Computed values

When HgLi₂SiS₃Se (space group Cm, #8) is calculated with DFT-PBEsol, the atomic volume is 21.0 Å^3/atom. When K2CdSnS4 (space group C2) (-0.8% uniaxial strain along [010]) is calculated with DFT-PBEsol, the atomic volume is 27.9 Å^3/atom.